Ba7Sr5 (C2/m) / r²SCAN / modulus of rigidity (G): 5.8 GPa / Young's modulus (Y): 14.3 GPa / negative ratio of transverse to axial strain: 0.24 / density: 3.19 g/cm^3 / bulk modulus B: 9.4 GPa / universal anisotropy factor A_U: 2.7
Mo2NiP3 (C2/m) / r²SCAN / modulus of rigidity (G): 106 GPa / Young's modulus (Y): 270 GPa / negative ratio of transverse to axial strain: 0.27 / density: 6.79 g/cm^3 / bulk modulus B: 197 GPa / universal anisotropy factor A_U: 0.60
Y2FePt4Si3 (P-4m2) / r²SCAN / modulus of rigidity (G): 43.1 GPa / Young's modulus (Y): 119 GPa / negative ratio of transverse to axial strain: 0.38 / density: 10.6 g/cm^3 / bulk modulus B: 164 GPa / universal anisotropy factor A_U: 2.9
La2PtCuGe4 (Amm2) / r²SCAN / modulus of rigidity (G): 48.7 GPa / Young's modulus (Y): 125 GPa / negative ratio of transverse to axial strain: 0.28 / density: 8.30 g/cm^3 / bulk modulus B: 95.8 GPa / universal anisotropy factor A_U: 0.15
RuBi4Br2 (C2/m) / r²SCAN+rVV10 / modulus of rigidity (G): 7.1 GPa / Young's modulus (Y): 19.1 GPa / negative ratio of transverse to axial strain: 0.34 / density: 8.28 g/cm^3 / bulk modulus B: 18.2 GPa / universal anisotropy factor A_U: 19
MnU2N3 (Immm) / r²SCAN / modulus of rigidity (G): 103 GPa / Young's modulus (Y): 263 GPa / negative ratio of transverse to axial strain: 0.27 / density: 12.3 g/cm^3 / bulk modulus B: 189 GPa / universal anisotropy factor A_U: 0.56 [measured: density 12.587 g/cm³ (from lattice constants)]
ScZrCu4Al2 (P4/mmm) / r²SCAN / modulus of rigidity (G): 59.4 GPa / Young's modulus (Y): 155 GPa / negative ratio of transverse to axial strain: 0.30 / density: 6.26 g/cm^3 / bulk modulus B: 130 GPa / universal anisotropy factor A_U: 0.70
MnVWO6 (P-1) / r²SCAN+U / modulus of rigidity (G): 64.0 GPa / Young's modulus (Y): 164 GPa / negative ratio of transverse to axial strain: 0.28 / density: 6.33 g/cm^3 / bulk modulus B: 115 GPa / universal anisotropy factor A_U: 0.58